decomposition of surface-bound N2O to surface-bound NO and N on Mo(110) with 2.9 coadsorbed (CH3)3CN per nm², simulation cell of 1.75 nm² in the surface plane by harmonic transition-state theory on rev-vdW-DF2 (remark: this method missed its lab check on clean surfaces' barriers) => lg(k_rev/s⁻¹) at 300 °C, site-normalised, unit coverages -9.8, log10 of the reactive sticking coefficient at 300 °C, neglecting site blocking by the layer 0.0
reaction SiH3N(C(CH3)(NCH3))(CH3)* → Me-amd* + SiH3* on Ni/Si-terminated NiSi(010) (axes b < a < c), Me-amd: N,N'-dimethylacetamidinate by harmonic transition-state theory on RPBE//rev-vdW-DF2 (remark: a pose with a barely broken bond is lower; it probably has a faster way to split) => lg(k_rev/s⁻¹) at 300 °C, site-normalised, unit coverages -0.9